the transition state of the gas-phase protolysis Ni(CH2CHCH2)Cp + HBr → NiCpBr + CH3CHCH2, triplet path by ωB97X-D3(BJ) → abs(ν_imag) 53 cm⁻¹, net charge of the first reactant fragment from Hirshfeld population analysis -0.05 e, summed atomic spin populations Σρ_spin of the reactant 1 fragment 1.96
the transition state of the gas-phase ligand exchange RuOF4 + AlI3 → RuOF3I + AlFI2, singlet path, step 2 of 2 by ωB97X-D3(BJ) → abs(ν_imag) 104 cm⁻¹, r(F–Al) for the extra bond linking the two reactants 2.28 Å, Mayer bond order of the additional F–Al bond between the two reactants 0.19, net charge of the first reactant fragment from Hirshfeld population analysis -0.09 e
the transition state of the gas-phase ligand exchange Hf(N(CH3)2)3Cp + Al(CH3)3 → Hf(N(CH3)2)2(CH3)Cp + Al(N(CH3)2)(CH3)2, singlet path by ωB97X-D3(BJ) → abs(ν_imag) 54 cm⁻¹, net charge of the first reactant fragment from Hirshfeld population analysis 0.08 e
transition state for the gas-phase ligand-exchange reaction SiHCl3 + GeH4 → SiH2Cl2 + GeH3Cl, on the singlet potential energy surface by ωB97X-D3(BJ) → abs(ν_imag) 283 cm⁻¹, r(Si–Ge) for the extra bond linking the two reactants 3.02 Å, Mayer bond order of the additional Si–Ge bond between the two reactants 0.17, net charge of the first reactant fragment from Hirshfeld population analysis -0.21 e